Computed values

amorphous Si3N4 surface with 4.3 NH2 nm⁻² and 4.3 NH nm⁻², dimethylbis(methylcyclopentadienyl)hafnium adsorbed on a full inhibitor layer of acetylacetone (enol) (bound by Hacac + NH2* → C5H7O2* + NH3; 3.4 per nm²), surface cell area 1.16 nm²; transition-state theory on optB88-vdW//r2SCAN+rVV10 (remark: not checked against measurements; one patch of a glass that a learned potential made; the slab has a lower form; with estimated vibrations); Arrhenius activation energy of molecular desorption (250 °C): 0.87 eV; log10 of the rate constant of molecular desorption in s⁻¹ (150 °C): 8.0; log10 of the rate constant of molecular desorption in s⁻¹ (250 °C): 10.0; log10 of the rate constant of molecular desorption in s⁻¹ (350 °C): 11.3
SiOCH, modeled as methylated amorphous SiO2 with 2.8 Si-CH3 and 1.4 OH per nm², tetrakis(dimethylamido)hafnium adsorbed on a full inhibitor layer of (dimethylamino)trimethylsilane (bound by SiMe3(NMe2) + H* → SiC3H9* + C2H7N; 0.7 per nm²), surface cell area 1.45 nm²; transition-state theory on rev-vdW-DF2//r2SCAN+rVV10 (remark: not checked against measurements; one patch of a glass that a learned potential made; the slab may have a lower form; with estimated vibrations); Arrhenius activation energy of molecular desorption (250 °C): 0.66 eV; log10 of the rate constant of molecular desorption in s⁻¹ (150 °C): 11.3; log10 of the rate constant of molecular desorption in s⁻¹ (250 °C): 12.8
clean Ru(0001), bis(cyclopentadienyl)cobalt adsorbed, surface cell area 1.01 nm²; transition-state theory on optB88-vdW//r2SCAN+rVV10 (remark: not checked against measurements); Arrhenius activation energy of molecular desorption (250 °C): 1.52 eV; log10 of the rate constant of molecular desorption in s⁻¹ (150 °C): -1.2; log10 of the rate constant of molecular desorption in s⁻¹ (250 °C): 2.3; log10 of the rate constant of molecular desorption in s⁻¹ (350 °C): 4.6; log10 of the rate constant of molecular desorption in s⁻¹ (450 °C): 6.2
clean W(110), tetrakis(dimethylamido)hafnium adsorbed on a full inhibitor layer of butyl(dimethylamino)dimethylsilane (bound by SiMe2(nBu)(NMe2) → SiC8H20N* + ½ H2; 2.0 per nm²), surface cell area 1.48 nm²; transition-state theory on optB88-vdW//r2SCAN+rVV10 (remark: not checked against measurements; with estimated vibrations); Arrhenius activation energy of molecular desorption (250 °C): 1.09 eV; log10 of the rate constant of molecular desorption in s⁻¹ (150 °C): 6.1; log10 of the rate constant of molecular desorption in s⁻¹ (250 °C): 8.6; log10 of the rate constant of molecular desorption in s⁻¹ (350 °C): 10.3
amorphous Al2O3 with 7.2 OH/nm², MoCl5 adsorbed on a full inhibitor layer of butylsilane (bound by SiH3(nBu) + H* → SiC4H11* + H2; 2.7 per nm²), surface cell area 1.11 nm²; transition-state theory on optB88-vdW//r2SCAN+rVV10 (remark: not checked against measurements; one patch of a glass that a learned potential made; the slab has a lower form; with estimated vibrations); Arrhenius activation energy of molecular desorption (400 °C): 1.05 eV; log10 of the rate constant of molecular desorption in s⁻¹ (250 °C): 8.4; log10 of the rate constant of molecular desorption in s⁻¹ (400 °C): 10.7; log10 of the rate constant of molecular desorption in s⁻¹ (550 °C): 12.1